(10-10)-oriented NbAuSe2 surface (P63/mmc, No. 194), 8.9 Å thick film / DFT (PBEsol) / surface energy: 0.83 J/m²
HfZrTiPd2Ni2As4 (Pm, No. 6), C_{As} center (8-fold site), 1-in-16 replacement / r2SCAN meta-GGA / lattice constant a: 6.446 Å / lattice constant b: 3.778 Å / lattice constant c: 7.349 Å / mean distance from the doped site to its 8 nearest neighbours: 2.392 Å / change in volume per atom: -1.425 %
W3B4 (Immm, No. 71) / DFT (PBEsol) / density of states within about 0.4 eV of the Fermi level: 0.359 states/eV per atom
ScBi3Se6 (P21/m) / DFT-LDA / hole mass (harmonic mean over directions): 0.833 m_e
InSnBi (F-43m, No. 216) / r²SCAN+D3(BJ) (remark: doubtful) / density of states within about 0.4 eV of the Fermi level: 0.290 states/eV per atom
(010)-oriented V3C surface (Cmcm, No. 63), 12.6 Å thick film / HSE06 hybrid DFT / calculated band gap: 0.00 eV
(001)-oriented pyrite-type lithium superoxide surface, 12.0 Å thick film / r2SCAN meta-GGA / work function: 5.42 eV
Zr3NiLiCuAl3 (P-62c, No. 190) / r2SCAN meta-GGA / density: 5.392 g/cm³ / mean distance to the nearest neighbour: 2.568 Å / lattice constant a: 6.537 Å / lattice constant c: 8.052 Å / mean distance from Cu to its 9 nearest neighbours: 2.727 Å / mean distance from Li to its 9 nearest neighbours: 2.742 Å
Rh4NiSi2 (R-3m, No. 166), Ge_{Si} center, 1-in-8 replacement / r2SCAN meta-GGA / density of states within about 0.4 eV of the Fermi level: 0.736 states/eV per atom
L12 Pt3Ag, Y_{Ag} center, 1-in-8 replacement / HSEsol / density of states within about 0.4 eV of the Fermi level: 0.651 states/eV per atom
BaAg2SnSe3Te (P1, No. 1), Al_{Sn} center, 1-in-4 replacement / HSE06 hybrid DFT / calculated widest gap near the Fermi level: 0.831 eV / calculated gap between filled and empty levels: 0.000 eV
VCuGa2 (P4/mmm, No. 123) / r²SCAN+SOC / density of states within about 0.4 eV of the Fermi level: 0.332 states/eV per atom